HfO2(-111) (monoclinic, fluorinated surface, 18.3 F/nm²), ligand transfer F* + AlCl(CH3)2 → Cl* + AlF(CH3)2, which hands Cl to a top Hf atom (originally bonded to 5 F and 3 O; already with 1 Cl in place of as many F), surface area of 1.31 nm² per cell by ωB97M-V//r2SCAN+rVV10 (remark: not checked against measurements; the starting surface has a lower form; the surface is metastable, as it has a lower form) => energy of the deepest well located, relative to the separated reactants -1.94 eV
cubic Ni3Si [No. 221], vacancy-assisted La migration, on the Ni sublattice, in a pair with one Ni vacancy by r²SCAN => Bader charge on La at the saddle point 0.95 e, local magnetic moment on La in the transition state 0 μB, relaxation volume at the saddle point 18.3 Å^3, shortest La–Ni separation in the transition-state geometry 2.25 Å, shortest La–Si separation in the transition-state geometry 2.84 Å
interstitial H near the interface of amorphous Al2O3 on ZnO(11-20), 0.8 Å from interface 1 on the ZnO side, binds 1 O when charged +1 and 2 Zn when charged -1 by HSE06 (remark: one site in one model; shallow levels aren't counted; its depth differs with its charge) => lowest-energy charge state over the entire ZnO bandgap 1 e
the reaction SiHCl3* → SiCl3* + H* on Si-terminated C54-TiSi2(111) precovered with 3.9 (Cp) per nm², 1.82 nm² cell by optB88-vdW//rev-vdW-DF2 (remark: the same calculation in rev-vdW-DF2 missed its lab check on clean surfaces' barriers; the layer has a lower arrangement that the search missed; DFT didn't follow the whole path; the saddle is mainly another motion than the bond's breaking; the clean surface's cell may differ in width; the clean surface's value is doubtful; it binds differently on the clean surface) => transition-state energy relative to that on the clean surface, both referenced to the gas phase 1.58 eV
ferroelectric LiTaO3 [R3c], Re on Ta's site by DD-RSH-CAM => PL band width W(300 K) for hole capture by the +1 state 0.77 eV
a 5-layer stack of H-MoTe2 in AbA BcB AbA CaC AbA stacking, sites lettered from the bottom, anions in capitals by optB86b-vdW (remark: not checked against measurements) => calculated electronic band gap 0.82 eV
bixbyite In2O3 [No. 206], vacancy-Zr pair (V(In)–Zr(In)), charge -1, spin 1/2, on the In site with 6 O at a mean 2.18 Å and the In site with 6 O at a mean 2.19 Å, about C1 symmetry, nucleus: O with 3 In at 2.16 to 2.30 Å, with the most spin by HSE06 (remark: this charge is never the stable one) => local p-channel spin population (PAW-sphere projection) 0.704 electrons
Si0.5Ge0.5(100)-(2×1) with one H per dimer atom and 6.5 Cl per nm² substituted for H, recoil ejection of GeCl from the surface, COM kick to GeCl along the outward normal, E_recoil = 7.902 eV, 3 Ge-Si bonds to slab, group's Ge at depth 2.09 Å from topmost atom, A_cell = 1.22 nm², T = 0 K, one run by r2SCAN molecular dynamics => kinetic energy of GeCl along the surface normal at t = 163.43 fs 0.81 eV, kinetic energy of GeCl along the surface normal at t = 211.13 fs 0.51 eV
a-Ta2O5 (4.7 OH/nm²), Ta atom (in Cl3Ta; bonded to 3 Cl, and to 3 O of the surface) of the adsorbed product of the step O-H* + O-TaCl4* → (O)2TaCl3* + HCl (earlier: TaCl5 binds at O-H and loses Cl as HCl), adsorbed at an areal density of 0.79/nm² by r2SCAN ΔSCF on r2SCAN+rVV10 geometries (remark: its lab check passed, but had no case like this; one small patch, and a learned potential made the glass; the surface is metastable, as it has a lower form; its calibration, in a metal, may not carry over; the product may have lower forms; less sure for a transition metal in a compound) => Ta 4f7/2 core ionization energy (relative to the vacuum level of the surface with no adsorbate, calibrated using one experimental peak) 30.65 eV
OH-containing amorphous SiO2 (OH/Si molar ratio 1/6, cell composition Si36O75H6), reaction Si-OH + H2S → Si-SH + H2O of one molecule with one Si-OH bond, for a single site chosen for its low-energy transition state, bond length 1.61 Å, the Si under attack bound to 4 O and the departing O to 1 H and 1 Si at 119° to that bond by r2SCAN on r2SCAN+rVV10 geometries (remark: barely checked against measurements; the glass is a bond-switching model; probably about 0.2 eV too low, to judge by coupled cluster on molecules; the highest of 2 saddles) => ETS (vs. free gas + empty glass) 1.54 eV, E_act with respect to the molecule's most favorable state next to the bond 1.73 eV
a-InGaZnO (In:Ga:Zn = 2:1:3), In atom (bonded to 4 O; to 5 O without the defect; 2.16 Å from the defect) at an O vacancy (charge 0; the missing O was bonded to 2 In and 1 Zn; nearest metals In at 1.7 Å, In at 2.2 Å, Zn at 2.4 Å, In at 3.0 Å and In at 3.1 Å) by HSE06 on r2SCAN geometries (remark: such values missed their lab check, which had only other elements; a learned potential made the glass) => ¹¹⁵In C_Q -265 MHz
gas-phase abstraction Mo(PhMe)2 + CH3 → Mo(cyclo[C(CH2)CHCHCHCHCH])(PhMe) + CH4 by ωB97X-D3(BJ) => first reactant's reacting C–H bond length 1.10 Å, MBO of the reacting C–H bond in reactant 1 0.96, net charge on the Mo atom in reactant 1 by Hirshfeld partitioning 0.24 e, q_Hirshfeld(C) at the reaction site in the first reactant -0.11 e